Simulation summary

ε-Fe3Ge (10-11), slab thickness = 9.0 Å by DFT (r2SCAN) → density of states within about 0.2 eV of the Fermi energy 0.596 states/eV per atom, spin polarization near EF -34.13 %, largest local spin magnetic moment μ_spin 2.956 μB
Pd2YSi (100) [Pnma], slab thickness = 7.3 Å by hybrid DFT (HSE06) → density of states within about 0.2 eV of the Fermi energy 0.640 states/eV per atom
BiBa2 (100) [I4/mmm], slab thickness = 10.4 Å by DFT (r2SCAN) → density of states within about 0.2 eV of the Fermi energy 0.566 states/eV per atom
TaMo3 [C2/m], (100) surface, 4.7 Å film by DFT (r2SCAN) → density of states within about 0.2 eV of the Fermi energy 1.146 states/eV per atom
ordered ZrSb0.5P0.5 (11-20) [P6_3/mmc], slab thickness = 5.7 Å by DFT (r2SCAN) (remark: doubtful) → density of states within about 0.2 eV of the Fermi energy 0.198 states/eV per atom
PbCdEu [P6_3mc] by MS-B86bl → density of states within about 0.2 eV of the Fermi energy 1.385 states/eV per atom, spin polarization near EF 94.39 %, largest local spin magnetic moment μ_spin 6.634 μB
InY5Te4, slab model of the (001) surface, thickness: approx. 9 Å, indexing: ordered cell, substitution: Al for outermost In by DFT (r2SCAN) → density of states within about 0.2 eV of the Fermi energy 0.371 states/eV per atom
MoFe2B4 [Immm] by DFT-PBEsol → density of states within about 0.2 eV of the Fermi energy 0.537 states/eV per atom, spin polarization near EF -62.85 %, largest local spin magnetic moment μ_spin 0.724 μB
VPtB [Cmcm], (100) surface, 9.3 Å film by DFT (r2SCAN) → density of states within about 0.2 eV of the Fermi energy 0.658 states/eV per atom
Sc2MgO (11-20) [R3m], slab thickness = 9.6 Å by DFT (r2SCAN) → density of states within about 0.2 eV of the Fermi energy 0.886 states/eV per atom
AgTi2 (101) [I4/mmm], slab thickness = 8.4 Å by HISS → density of states within about 0.2 eV of the Fermi energy 0.589 states/eV per atom
SnTi2N (11-20) [R3m], slab thickness = 9.2 Å by hybrid DFT (HSE06) → density of states within about 0.2 eV of the Fermi energy 0.358 states/eV per atom
Pd2ZnIn [Fm-3m], (110) surface, 11.1 Å film by DFT-PBEsol (remark: doubtful) → density of states within about 0.2 eV of the Fermi energy 0.412 states/eV per atom
RhAs, (100) film, about 11 Å thick, with Zr for the outermost As by DFT-PBEsol → density of states within about 0.2 eV of the Fermi energy 0.396 states/eV per atom
TiWCu, (100) film, about 8 Å thick (on the ordered crystal's own axes), with Ag for the outermost Cu by hybrid DFT (HSE06) → density of states within about 0.2 eV of the Fermi energy 0.398 states/eV per atom, spin polarization near EF 17.43 %, largest local spin magnetic moment μ_spin 0.942 μB
L12 Pt3In [Pm-3m], (311) surface, 3.6 Å film by SG4 → density of states within about 0.2 eV of the Fermi energy 0.833 states/eV per atom
Ti2TaGe2 [P4/mbm] by r2SCAN+D3(BJ)-ATM → density of states within about 0.2 eV of the Fermi energy 0.407 states/eV per atom
Al2AgMn (110) [P4/mmm], slab thickness = 7.9 Å by DFT-PBEsol → density of states within about 0.2 eV of the Fermi energy 0.598 states/eV per atom, largest local spin magnetic moment μ_spin 3.016 μB
NiFe2Mn (100) [I4/mmm], slab thickness = 6.9 Å by DFT (r2SCAN) → density of states within about 0.2 eV of the Fermi energy 0.819 states/eV per atom, spin polarization near EF -67.45 %, largest local spin magnetic moment μ_spin 3.886 μB
ordered Ta2W0.5Mo0.5 (110) [P4/mmm], slab thickness = 4.5 Å by HSE12s+SOC (remark: doubtful) → density of states within about 0.2 eV of the Fermi energy 0.832 states/eV per atom
In6Ni3Pd (11-20) [P3m1], slab thickness = 6.6 Å by hybrid DFT (HSE06) (remark: doubtful) → density of states within about 0.2 eV of the Fermi energy 0.355 states/eV per atom
CdLi2Ge (110) [Fm-3m], slab thickness = 4.5 Å by DFT (LDA) → density of states within about 0.2 eV of the Fermi energy 0.322 states/eV per atom
Ni3Pt2 (101) [I4/mmm], slab thickness = 7.9 Å by DFT-PBEsol → density of states within about 0.2 eV of the Fermi energy 1.791 states/eV per atom, spin polarization near EF -55.75 %, largest local spin magnetic moment μ_spin 0.854 μB
Y2Mg4Ca3 (11-20) [P-3m1], slab thickness = 11.0 Å by DFT-PBEsol → density of states within about 0.2 eV of the Fermi energy 1.247 states/eV per atom
AlInPd2Ba (100) [P4/nmm], slab thickness = 6.8 Å by hybrid DFT (HSE06) → density of states within about 0.2 eV of the Fermi energy 0.454 states/eV per atom
Al2Ir3Mn (10-10) [P-3m1], slab thickness = 11.0 Å by DFT-PBEsol → density of states within about 0.2 eV of the Fermi energy 0.568 states/eV per atom, spin polarization near EF 20.18 %, largest local spin magnetic moment μ_spin 3.271 μB
Al2Pt2Ba [I4/mmm] by r2SCAN+D3(BJ)+SOC → density of states within about 0.2 eV of the Fermi energy 0.426 states/eV per atom
Pd4BaB (001) [Pnma], slab thickness = 6.0 Å by hybrid DFT (HSE06) → density of states within about 0.2 eV of the Fermi energy 0.254 states/eV per atom
MgTi2Mo [P4/mmm], (110) surface, 4.5 Å film by WC → density of states within about 0.2 eV of the Fermi energy 1.129 states/eV per atom
CoCr2Te4 [C2/m], (001) surface, 11.6 Å film by hybrid DFT (HSE06) → density of states within about 0.2 eV of the Fermi energy 0.308 states/eV per atom, spin polarization near EF 64.80 %, largest local spin magnetic moment μ_spin 3.650 μB
Fe3Ti2Zr (110) [P4/mmm], slab thickness = 6.3 Å by BEEF-vdW (remark: doubtful) → density of states within about 0.2 eV of the Fermi energy 1.042 states/eV per atom, spin polarization near EF -44.99 %, largest local spin magnetic moment μ_spin 1.558 μB
SnInZn (110) [F-43m], slab thickness = 13.9 Å by DFT-PBEsol (remark: doubtful) → density of states within about 0.2 eV of the Fermi energy 0.473 states/eV per atom